DFT results

r2SCAN predicts that Y2MnPdC [P4/mmm] has an energy of formation of -0.6 eV/atom.
r2SCAN predicts that Y$_3$Ag$_2$Si$_4$ [C2/m, no. 12] has an energy of formation of -0.7 eV/atom.
r2SCAN gives NbWMoCr [F-43m, no. 216] an energy of formation of 0.1 eV/atom.
r2SCAN predicts that PuSbO$_5$ [C2/c, no. 15] has an energy of formation of -2.3 eV/atom.